Calculated properties

[r²SCAN-L] Sc5PSe4 (space group I4/m), +1.6% strain along the [100] axis, no transverse cell relaxation: near-Fermi-level density of states (DOS, window half-width ≈ 0.2 eV) = 0.505 states/eV per atom
[PBEsol] Ti12Cu3Ni (space group I4/mmm): near-Fermi-level density of states (DOS, window half-width ≈ 0.4 eV) = 1.038 states/eV per atom
[r²SCAN] Fe3Co (space group Immm), +4.5% isotropic strain within the (010) plane (remark: doubtful): E_strained − E_unstrained = 43.18 meV/atom
[PBEsol] YRh2B2C (space group I4/mmm), at 5 GPa: minimum optical phonon frequency ω_min at the Γ point (imaginary modes negative) = 111.3 cm⁻¹
[HSE06] Mg2HgZnTe4 (space group Cm): computed direct gap Eg,dir = 1.752 eV, mh* (harmonic average over directions) = 0.383 m₀
[GAM] NbMoTe4 (space group P-3m1), +1% isotropic strain within the (0001) plane: near-Fermi-level density of states (DOS, window half-width ≈ 0.4 eV) = 0.473 states/eV per atom
[rev-vdW-DF2] AsTe2 (space group C2/m): cell volume per atom = 30.6 A^3/atom
[r²SCAN] In3Ga2AlP6 (space group Pm), +6.75% shear strain between [010] and [100]: average electron effective mass = 0.20 m₀